Calculated properties

PBEsol predicts that Mg2Al5 in I4/mmm, no. 139 (uniaxially strained by +2.4% along [110]) has a V/N of 17.9 Å³ per atom.